Computed values

Task: estimate the r²SCAN+rVV10 result for Tl3GaTe4(321) [No. 121].
Answer: surface energy per unit area 0.37 J/m²

Task: estimate the DFT (r2SCAN) result for BaZn(CN2)2(102) [No. 122].
Answer: surface energy per unit area 0.59 J/m²

Q: What does DFT (r2SCAN) give for the (011) surface of La7YGa8O24 [Pm]?
A: The surface energy per unit area is 1.23 J/m².

Task: estimate the DFT (r2SCAN) result for the (130) surface of CuSiB6 [Cmce].
Answer: surface energy per unit area 2.19 J/m²

Q: What does DFT (r2SCAN) give for In7Ga8Al16IrO48(101) [No. 1]?
A: The surface energy per unit area is 0.55 J/m².

Q: What does r²SCAN+rVV10 give for Tl5Bi3O(213) [No. 140]?
A: The surface energy per unit area is 0.34 J/m².

Q: What does DFT (r2SCAN) give for the (001) surface of Ba3IrC [Pmmm]?
A: The surface energy per unit area is 0.30 J/m².

Q: What does DFT (r2SCAN) give for YZr2VO8(001) [No. 13]?
A: The surface energy per unit area is 0.82 J/m².

Task: estimate the DFT (r2SCAN) result for the (001) surface of SrAl2Ge2 [I4/mmm] (another cut).
Answer: surface energy per unit area 0.97 J/m²

Task: estimate the DFT (r2SCAN) result for TiWC2(10-10) [No. 194].
Answer: surface energy per unit area 3.08 J/m²

Task: estimate the DFT (r2SCAN) result for B20 RuGe(100) [No. 198].
Answer: surface energy per unit area 1.77 J/m²

Task: estimate the DFT (r2SCAN) result for the (001) surface of Pt2GeSi [P21/m].
Answer: surface energy per unit area 0.93 J/m²

Task: estimate the DFT (r2SCAN) result for PtN2(201) [No. 205] (remark: perhaps lowered by a distortion).
Answer: surface energy per unit area 1.98 J/m²

Q: What does DFT (r2SCAN) give for CsGaS2-mC16(130)?
A: The surface energy per unit area is 0.19 J/m².

Q: What does DFT-PBEsol give for the (111) surface of Pt2GaO6 [P42/mnm]?
A: The surface energy per unit area is 1.74 J/m².

Task: estimate the DFT (r2SCAN) result for Zr9SiTe15(0001) [No. 156].
Answer: surface energy per unit area 0.06 J/m²